First-principles data

## Y2STe2 [#187]
GGA-PBEsol results
computed band gap: 0.70 eV

## lead zirconate titanate 50/50 [#160]
GGA-PBEsol results
shear sound speed (polycrystalline): 2.039 km/s
Θ_D (elastic): 289.3 K

## Zn4Hg4S3Te5 [#156], +3.6% uniaxial strain along [1-100]
PET-MAD-S 1.6+D3(BJ) (machine-learned potential) results
E_strain: 4.792 meV/atom
uniaxial tensile stress (negative in compression): 1.452 GPa

## Zn3HgSTe3 [Pmm2]
Stillinger-Weber (force field) results
volume per atom: 27.3 Å³ per atom

## Sn2BiTaO6 [Pmm2]
rev-vdW-DF2 results
remark: doubtful
hole effective mass (harmonic mean over directions): 2.082 m_0

## PtCo2Fe [#47]
AM05 results
net spin moment: 1.53 μB/atom

## GeSi5C5Sn [P3m1], -0.5% biaxial strain in the (0001) plane
PET-OMat-S (machine-learned potential) results
volume per atom: 12.7 Å³ per atom

## Co6TaGeSi [P-6]
GGA-PBEsol results
remark: doubtful
net spin moment: 0.40 μB/atom

## rock-salt lead monotelluride [#225]
rev-vdW-DF2 results
computed band gap: 0.77 eV
observed: band gap 0.31 eV (direct)

## WMoO6 [P4mm], -0.75% biaxial strain in the (001) plane
GGA-PBE results
remark: without LO-TO splitting
maximum zone-center phonon frequency (no LO-TO splitting): 1008 cm⁻¹

## FeRuBi2O6 [#146], -1% biaxial strain in the (0001) plane
GGA-PBEsol results
lattice parameter along the a axis: 5.562 Å
c lattice constant: 13.56 Å
ρ: 9.203 g cm⁻³
mean NN distance: 2.061 Å
minimum distance from Ru to its nearest neighbors: 2.014 Å
maximum first-shell Ru–neighbour separation r_max: 2.021 Å

## Al2AsSb [#115]
GGA-PBEsol results
remark: doubtful
static relative permittivity: 13.0

## Ru2PbBaO6 [#44]
MACE-MPA-0 (machine-learned potential) results
min. optical phonon freq. at Γ (imag. as negative): 18.38 cm⁻¹

## Ge4Si3 [#160]
HSE06 hybrid DFT results
computed band gap: 1.03 eV

## HfTiO4 [P21212], -3% biaxial strain in the (001) plane
GGA-PBE results
hole effective mass (harmonic mean over directions): 1.201 m_0
average in-plane normal stress (+ tensile, − compressive): -9.919 GPa

## Pb2Cd [I4/mmm]
MACE-MPA-0 (machine-learned potential) results
volume per atom: 29.1 Å³ per atom